Calculated properties

compound, space group, system, theory, remark, result
clean (001)-oriented monoclinic HfO₂ surface, -, "surface Hf atom (bonded to 6 O; 0.9 Å below the adsorbate-free surface's top heavy atom) beside intact adsorbed hexafluorobutadiene, adsorbate coverage of 0.95 per nm²", PBEsol ΔSCF on r2SCAN+rVV10 geometries, "its lab check passed, but had no case like this; the surface is metastable, as it has a lower form; at best metastable, as a reacted form is lower; a bond of the surface opens; less sure for a transition metal in a compound", core-level Hf 4f7/2 binding-energy shift (relative to the substrate's own line) 0.04 eV
nickel monoaluminide, No. 221, "vacancy-assisted Bi migration, from substitutional Bi on the Ni sublattice plus an Ni vacancy, the most stable pair having Bi on an Al site", PBEsol on r2SCAN geometries, not checked against measurements; an upper bound; activation energies built on it missed their lab check, migration barrier (in all three dimensions) 2.46 eV; top of the highest hop in which the guest moves (above the lowest guest-vacancy pair) 1.14 eV
the gas-phase dissociative ionization e⁻ + BPhCl2 → BCl2⁺ + Ph + 2 e⁻, -, -, B2GP-PLYP-D3(BJ)//ωB97X-D3(BJ), not checked against measurements, thermochemical threshold energy at 0 K 12.43 eV
a-Al₂O₃ (7.2 OH/nm²), -, "C atom (bonded to 3 H and O; C-O 1.44 Å) of intact adsorbed SiPh(OMe)3, adsorbate coverage of 0.45 per nm²", HSE06 ΔSCF on r2SCAN+rVV10 geometries, "its lab check passed, but had no case like this; one small patch, and a learned potential made the glass; the surface is metastable, as it has a lower form", "core-level C 1s binding energy (from the vacuum level of the adsorbate-free surface, calibrated to one measured line) 292.03 eV"